Simulation summary

r2SCAN+D3(BJ) gives P at the O position (PO) (site 5 of 6) in Cu3K2O12Se4 in P-1, #2 (1 in 24) a net spin moment of the cell of 7 μB and a largest spin moment on one atom of 0.723 μB.